Calculated properties

- F-decorated O vacancy near the interface of amorphous Al₂O₃ on amorphous SiO₂, 0.6 Å deep in a-Al₂O₃, measured from interface 1: DFT-HSE06 (remark: one site in one model; includes a wider rearrangement of the stack; an unsure charge correction; not checked against measurements) E_bind (> 0 if bound) relative to interstitial F 4.7 Å into amorphous SiO₂, EF at mid-gap (a-Al₂O₃) 4.60 eV